Calculated properties

Hf6PtIn2 [P-62m], neutral In(i), supercell size: 27 atoms / DFT (r2SCAN) / density of states within about 0.4 eV of the Fermi level 0.752 states/eV per atom
PdAu2 [R-3m], (10-11)-oriented surface, film 3.7 angstroms in thickness / DFT (PBEsol) / density of states within about 0.2 eV of the Fermi level 0.709 states/eV per atom
La2AgP2O [C2/m] / hybrid DFT (HSE06) / shortest distance between two atoms 2.211 Å
alpha-quartz GeO2 [P3121], Pt substituting for Ge, 1 in 9 / hybrid DFT (HSE06) / substitution energy 7.04 eV
RhSn2 [Fm-3m], (111)-oriented surface, film 10.9 angstroms in thickness / r2SCAN+SOC (remark: doubtful: it includes the strain energy of another functional's geometry) / surface energy 0.80 J/m2
FeRhPd [P4/nmm], (100)-oriented surface, film 6.7 angstroms in thickness / DFT (r2SCAN) / net magnetic moment 1.50 μB/atom
HfRuFeGa [F-43m], (110)-oriented surface, film 4.3 angstroms in thickness / HISS / work function 3.84 eV
Ag3Zn2Al6 [R-3m], Sn substituting for Zn, 1 in 8 / DFT (PBEsol) / density of states within about 0.4 eV of the Fermi level 0.336 states/eV per atom